First-principles data

r²SCAN run on orthorhombic Sr₃Pd₂Au₉ (Immm) finished: density = 12.29 g/cm³, energy above competing phases = 32 meV/atom, cohesive energy = 3.75 eV/atom, states at Fermi level = 0.32 per eV per atom
r²SCAN, with independent particles run on cubic Pa₂Co₆B (Fm3̄m), gap: HSE06 finished: thickness for an optical density of 3 at 193 nm = 50 nm, film's refractive index n at 193 nm = 1.24, film's extinction coefficient k at 193 nm = 2.23